First-principles data

We ran DFT (r2SCAN) on copper tin sulfide (Cu₂SnS₄) in #166 and found that its magnetic moment per atom is 0.0 Bohr magnetons per atom.

We ran DFT (r2SCAN) on potassium sodium tungsten fluoride (K₂NaWF₆) in #225 (remark: the magnetic order is undecided) and found that its magnetic moment per atom is 0.0 Bohr magnetons per atom.

When cesium potassium phosphide (Cs₂KP) in #194 is calculated with r2SCAN+rVV10, the magnetic moment per atom is 0.0 Bohr magnetons per atom.

We ran DFT (r2SCAN) on lithium scandium cobalt carbide (LiSc₂CoC₄) in #71 (remark: the magnetic order is undecided) and found that its magnetic moment per atom is 0.0 Bohr magnetons per atom.

We ran r2SCAN+U on Rb3CrF7 in P4/mbm (remark: the magnetic order is undecided) and found that its magnetic moment per atom is 0.0 Bohr magnetons per atom.

When barium gold tin germanide (BaAuSn₂Ge) in #107 is calculated with DFT (PBE), the magnetic moment per atom is 0.0 Bohr magnetons per atom.

We ran r2SCAN+rVV10 on Be₂BH₄F₃ in #5 and found that its magnetic moment per atom is 0.0 Bohr magnetons per atom.

When sodium manganese phosphide (NaMnP) in #129 is calculated with hybrid DFT (HSE06), the magnetic moment per atom is 0.0 Bohr magnetons per atom.

When manganese iron oxide (MnFeO₂) in #115 is calculated with r2SCAN+U, the magnetic moment per atom is 0.2 Bohr magnetons per atom.

We ran r2SCAN+U on nickel manganese oxide (Ni₆MnO₇) in #166 and found that its magnetic moment per atom is 0.0 Bohr magnetons per atom.

We ran DFT (r2SCAN) on GdLuAl2 in P4/mmm and found that its magnetic moment per atom is 1.8 Bohr magnetons per atom.

When zirconium sulfide (Zr₂S₃) in #182 is calculated with DFT (PBE), the magnetic moment per atom is 0.1 Bohr magnetons per atom.

We ran r2SCAN+rVV10 on copper iron selenide (CuFeSe₂) in #111 and found that its magnetic moment per atom is 0.0 Bohr magnetons per atom.

When hafnium tantalum boride (HfTaB₄) in #191 is calculated with DFT (PBE), the magnetic moment per atom is 0.0 Bohr magnetons per atom.

We ran DFT (r2SCAN) on LiNiSi in P63/mmc and found that its magnetic moment per atom is 0.0 Bohr magnetons per atom.

When cerium technetium silicide (CeTcSi₂) in #63 is calculated with DFT (PBE), the magnetic moment per atom is 0.0 Bohr magnetons per atom.

We ran DFT (r2SCAN) on the Y-Mn-Al compound YMn₂Al₃ in #65 and found that its magnetic moment per atom is 0.0 Bohr magnetons per atom.

When potassium strontium tungsten oxide (K₂Sr₂W₃O₁₂) in #1 is calculated with DFT (r2SCAN), the magnetic moment per atom is 0.0 Bohr magnetons per atom.

When Cs2CaPdF6 in I4/mmm is calculated with DFT (r2SCAN), the magnetic moment per atom is 0.0 Bohr magnetons per atom.

When cerium niobium oxide (CeNb₂O₆) in #62 is calculated with r2SCAN+U (remark: the magnetic order is undecided), the magnetic moment per atom is 0.2 Bohr magnetons per atom.

We ran DFT (r2SCAN) on lutetium scandium nickel phosphide (LuScNi₂P₂) in #164 and found that its magnetic moment per atom is 0.0 Bohr magnetons per atom.

When OH₂ICl in #8 is calculated with r2SCAN+D4, the magnetic moment per atom is 0.0 Bohr magnetons per atom.

When trigonal Rb₂GeF₆ is calculated with PBE0, the magnetic moment per atom is 0.0 Bohr magnetons per atom.

When the Ti-Ni-Al compound Ti₂NiAl₃ in #63 is calculated with DFT (r2SCAN) (remark: the magnetic order is undecided), the magnetic moment per atom is 0.0 Bohr magnetons per atom.

We ran DFT (r2SCAN) on sodium titanium oxide (NaTiO₂) in #59 and found that its magnetic moment per atom is 0.0 Bohr magnetons per atom.

When HfSbNS in #2 is calculated with DFT (PBE), the magnetic moment per atom is 0.0 Bohr magnetons per atom.

We ran DFT (PBE) on europium aluminum fluoride (Eu₂AlF₇) in #12 and found that its magnetic moment per atom is 1.4 Bohr magnetons per atom.

We ran DFT (r2SCAN) on sodium calcium yttrium fluoride (NaCaYF₆) in #174 and found that its magnetic moment per atom is 0.0 Bohr magnetons per atom.

We ran DFT (r2SCAN) on lithium chromium manganese phosphide (Li₄CrMn₂P₃) in #12 and found that its magnetic moment per atom is 0.0 Bohr magnetons per atom.

When LiAsO₃ in #161 is calculated with r2SCANh, the magnetic moment per atom is 0.0 Bohr magnetons per atom.

When CsBe2(BO3)F2 in R32 is calculated with DFT (r2SCAN), the magnetic moment per atom is 0.0 Bohr magnetons per atom.

When BiSbF8 in P21/m is calculated with r2SCAN+D4, the magnetic moment per atom is 0.0 Bohr magnetons per atom.